Compound & Space group & Method & Result & experiment \\
\hline
monoclinic Ca$_{3}$MgB$_{8}$O$_{16}$ & P2$_{1}$ & DFT (r2SCAN) & calculated density 2.90 g/cm^3; energy above the lowest-energy combination of other phases 23 meV atom⁻¹; atomization energy per atom 6.52 eV atom⁻¹ & - \\
tetragonal Ca$_{6}$MgZrIr & P4/nmm & DFT (r2SCAN) & calculated density 2.89 g/cm^3; energy above the lowest-energy combination of other phases 39 meV atom⁻¹; atomization energy per atom 3.20 eV atom⁻¹; DOS at the Fermi level 0.83 per eV per atom & - \\
tetragonal MgTi$_{3}$O & P4/mmm & DFT (r2SCAN) & calculated density 4.15 g/cm^3; energy above the lowest-energy combination of other phases 172 meV atom⁻¹; atomization energy per atom 4.77 eV atom⁻¹; DOS at the Fermi level 0.42 per eV per atom & - \\
tetragonal ThNi$_{2}$Si$_{2}$ & I4/mmm & DFT (r2SCAN) & calculated density 8.55 g/cm^3; energy above the lowest-energy combination of other phases 15 meV atom⁻¹; atomization energy per atom 5.76 eV atom⁻¹; DOS at the Fermi level 0.50 per eV per atom & density 8.49 g/cm³ (ThCr2Si2 type, X-ray density, X-ray diffraction) \\